| Formula | Symmetry | System | Theory | Remark | Result | measured |
|---|---|---|---|---|---|---|
| Ag2SnBiTe4 | Cmmm | - | DFT-r2SCAN | - | DOS within ~0.4 eV of EF 0.429 states/eV per atom; energy relative to the ordered P2/m structure 75.35 meV per atom | - |
| Ba2PbScTi2O9 | P-3m1 | - | mBEEF | - | average volume per atom 13.3 Å3/atom | - |
| Ga2Al2BAs5 | P1 | P1 order with 63% unlike pairs | DFT (LDA) | doubtful: it includes the strain energy of another functional's geometry | energy relative to the Cm ordering with 58% unlike pairs 0.894 meV per atom | - |
| Ga2SnTe | I-42d | -1.5% uniaxial deformation along [100] | PET-OMat-S (machine-learned potential) | - | total energy per atom referenced to zero strain 0.677 meV per atom; stress along the uniaxial loading direction (positive for tension) -0.470 GPa | - |
| Ge4Si5C3 | Pm | at 4 GPa | DFT-r2SCAN | - | a-axis lattice constant 6.120 Å; lattice constant b 3.529 Å; unit cell dimension c 8.606 Å; crystallographic density Dx 4.172 g cm⁻³; mean nearest-neighbour distance 2.028 Å; distance from carbon to the closest atom in its first coordination shell 1.894 Å | - |
| Sb2S3 | P2_1/m | - | r2SCAN+D3(BJ) | - | a-axis lattice constant 7.868 Å; lattice constant b 3.821 Å; unit cell dimension c 8.341 Å; crystallographic density Dx 4.509 g cm⁻³; mean nearest-neighbour distance 2.534 Å; β angle of the conventional unit cell 93.85 deg | Sb2S3 (orthorhombic, Pnma): density = 4.64 g/cm³ |
| Pd3Te8 | R-3 | at 4 gigapascals | DFT-r2SCAN | - | relative volume variation -5.129 % | - |
| MgO | Pm-3m | at 4 gigapascals | AFQMC | - | bulk modulus K 168 GPa | MgO (periclase, Fm-3m) at ambient pressure: bulk modulus = 160 GPa (isothermal) |